Simulation summary

CaMnSi2O6 (space group R-3), -3% uniaxial strain along [11-20], other dimensions held; DFT (r2SCAN); maximum spin magnetic moment on a single atom: 4.401 Bohr magnetons; σ_uniaxial (tensile > 0): -6.193 GPa
monoclinic SrMg4S2O3 (space group Cm, No. 8); DFT (PBEsol); me*: 0.30 m0